Formula  System  Functional  Remark  Quadrupole coupling C_Q of ¹⁷O [MHz]
low-density amorphous structure of InGaZnO$_4$ at 5.53 grams per cubic centimetre  O atom (bonded to 1 In, 1 Ga and 1 Zn; 2.74 Å from the defect) at an O vacancy (charge 0; the missing O was bonded to 1 In, 1 Ga and 2 Zn; nearest metals Ga at 1.6 Å, Zn at 1.8 Å, In at 2.2 Å, Zn at 2.6 Å and Ga at 3.5 Å)  LAK on r2SCAN geometries  such values missed their lab check; a learned potential made the glass; the sign means little, as η is near 1  -4.06